First-principles data

Within DFT (r2SCAN), a Ga atom (bonded to 4 O; 3.03 Å from the defect) at an O vacancy (charge 0; the missing O was bonded to 2 In and 1 Ga; nearest metals In at 1.9 Å, In at 1.9 Å, Ga at 3.0 Å, In at 3.1 Å and Ga at 3.5 Å) in InGaZnO$_4$ in the amorphous state (remark: not checked against measurements; a learned potential made the glass; with the core hole its sign may differ) is found to have a Ga 1s XPS binding energy shift (initial-state approximation) referenced to the mean of all Ga sites in the defect-free film of 0.38 eV and a Ga 1s binding energy shift in the initial-state approximation, relative to the same atom without the defect of 0.53 eV.

A Ga atom (bonded to 5 O; 3.93 Å from the defect) at interstitial H (charge +1; as a hydroxyl; nearest metals Ga at 2.5 Å, Ga at 2.7 Å, Ga at 2.8 Å, Ga at 2.8 Å and Ga at 2.8 Å) in Ga$_2$O$_3$ in the amorphous state was studied in DFT (r2SCAN) (remark: not checked against measurements; a learned potential made the glass; without the cell's charged background, about 0.2 eV higher per unit of positive charge; with the core hole its sign may differ), where its Ga 1s XPS binding energy shift (initial-state approximation) referenced to the mean of all Ga sites in the defect-free film equals 0.56 eV and its Ga 1s binding energy shift in the initial-state approximation, relative to the same atom without the defect equals 0.14 eV.

Within DFT (r2SCAN), a Ga atom (bonded to 5 O; 3.39 Å from the defect) (the higher in shift of 2 such) at interstitial H (charge +1; as a hydroxyl; nearest metals Ga at 2.5 Å, Zn at 2.7 Å, In at 2.8 Å, Ga at 3.4 Å and Ga at 3.4 Å) in a-In–Ga–Zn–O with cation ratio In:Ga:Zn = 1:3:2 (remark: not checked against measurements; a learned potential made the glass; without the cell's charged background, about 0.2 eV higher per unit of positive charge; with the core hole its sign may differ) is found to have a Ga 1s XPS binding energy shift (initial-state approximation) referenced to the mean of all Ga sites in the defect-free film of 0.25 eV and a Ga 1s binding energy shift in the initial-state approximation, relative to the same atom without the defect of 0.07 eV.